Simulation summary

Compound & Space group & System & Theory & Largest ratio of power factor to scattering time at 300 K [×10¹⁰ W/(m K² s)] & Largest ratio of power factor to scattering time at 600 K [×10¹⁰ W/(m K² s)] & Largest ratio of power factor to scattering time at 900 K [×10¹⁰ W/(m K² s)] \\
\hline
BaAgAuGeSe4 & C2 & holes & HSE06 + spin-orbit coupling & 2.7 & 7.4 & 13 \\